Computed values

LAK on r2SCAN geometries predicts that an O atom (bonded to 2 In and 1 Zn; 2.73 Å from the defect) at an O vacancy holding one H (charge +1; as H on metal; the missing O was bonded to 3 In and 1 Zn; nearest metals In at 2.0 Å, In at 2.2 Å, Zn at 2.3 Å, In at 2.4 Å and Zn at 3.2 Å) in non-crystalline In–Ga–Zn oxide with [In]:[Ga]:[Zn] = 4:1:1 (remark: such values missed their lab check; a learned potential made the glass) has a C_Q (e²qQ/h) of ¹⁷O of 4.79 MHz.

LAK on r2SCAN geometries gives an O atom (bonded to 2 In and 1 Zn at 1.92 to 2.15 Å) in non-crystalline In–Ga–Zn oxide with [In]:[Ga]:[Zn] = 3:1:1 (defect-free, quenched sample 1) (remark: such values missed their lab check; a learned potential made the glass) a C_Q (e²qQ/h) of ¹⁷O of 4.39 MHz.

HSE06 on r2SCAN geometries predicts that an O atom (bonded to 2 In and 1 Ga; to 3 In and 1 Ga without the defect; 3.65 Å from the defect) at interstitial H (charge -1; as a hydroxyl; nearest metals Ga at 2.4 Å, In at 2.6 Å, In at 2.6 Å, In at 2.6 Å and In at 2.9 Å) in amorphous In-Ga-Zn oxide (In:Ga:Zn = 2:2:1) (remark: such values missed their lab check; a learned potential made the glass; it may ionize in a larger cell; metals trap two of the electrons, and in HSE06 such forms are almost never as stable as charge +1) has a C_Q (e²qQ/h) of ¹⁷O of 3.90 MHz.

r2SCAN gives an O atom (bonded to 2 In and 1 Ga; to 3 In and 1 Ga without the defect; 2.32 Å from the defect) at an O vacancy (charge +2; the missing O was bonded to 1 In and 2 Ga; nearest metals Ga at 2.0 Å, Ga at 2.1 Å, In at 2.2 Å, Ga at 3.2 Å and In at 3.2 Å) in amorphous In-Ga-O with In:Ga = 3:1 (remark: such values missed their lab check; a learned potential made the glass; the sign means little, as η is near 1) a C_Q (e²qQ/h) of ¹⁷O of 4.17 MHz and a quadrupole asymmetry parameter η of 0.90.

LAK on r2SCAN geometries gives an O atom (neighbours Zn at 1.91 Å (which has 4 O), Zn at 1.98 Å (4 O), In at 2.20 Å (5 O), In at 2.39 Å (6 O); 2.67 Å from the defect) at an O vacancy (charge +2; the missing O was bonded to 3 In and 1 Zn; nearest metals In at 2.2 Å, In at 2.6 Å, Zn at 2.7 Å, In at 2.7 Å and In at 3.3 Å) in amorphous In-Ga-Zn oxide (In:Ga:Zn = 2:1:1) (remark: such values missed their lab check; a learned potential made the glass; includes a lasting rearrangement of the glass) a C_Q (e²qQ/h) of ¹⁷O of 1.03 MHz and a quadrupole asymmetry parameter η of 0.60.

r2SCAN gives an O atom (bonded to 4 In; 3.30 Å from the defect) at interstitial H (charge -1; as H on metal; nearest metals In at 1.9 Å, In at 2.0 Å, In at 2.8 Å, In at 2.8 Å and In at 3.1 Å) in In₂O₃ in the amorphous phase (remark: such values missed their lab check; a learned potential made the glass; usually not the lowest form at this charge; includes a lasting rearrangement of the glass) a C_Q (e²qQ/h) of ¹⁷O of -1.47 MHz and a quadrupole asymmetry parameter η of 0.50.

HSE06 on r2SCAN geometries predicts that an O atom (bonded to 1 In, 1 Ga and 1 Zn; 1.68 Å from the defect) at interstitial H (charge +1; as a hydroxyl; nearest metals In at 2.5 Å, In at 2.5 Å, Zn at 2.6 Å, In at 2.7 Å and In at 2.7 Å) in low-density non-crystalline InGaZnO₄ (mass density 4.75 g/cm³) (remark: such values missed their lab check; a learned potential made the glass) has a C_Q (e²qQ/h) of ¹⁷O of 4.81 MHz.

LAK on r2SCAN geometries gives an O atom (bonded to 4 Zn at 1.92 to 2.07 Å) in amorphous In-Ga-Zn oxide (In:Ga:Zn = 1:1:4) (defect-free, quenched sample 4) (remark: such values missed their lab check; a learned potential made the glass) a C_Q (e²qQ/h) of ¹⁷O of 1.19 MHz.